{"formula": "InZrI6", "sg": "C2", "xc": "r²SCAN+rVV10", "closest interlayer contact distance [angstrom]": 4.13}